First-principles data

Al2 As1 In2 N3 [Pm], Si(As), 1 in 4 by GGA-PBE (remark: doubtful) => total spin moment per cell 0.387 μ_B, maximum spin magnetic moment on a single atom 0.181 μ_B